[r²SCAN] monoclinic CuAuK2Se2 (C2/m): average distance from the K site to its 9 nearest neighbors = 3.506 Å